## tetragonal magnesium scandium tin nitride MgSc2SnN4 [I-42m]
HSE12s results
bulk modulus: 146 GPa

## hexagonal sodium copper sulfide NaCuS [P-6m2]
GGA-PBEsol results
bulk modulus: 53 GPa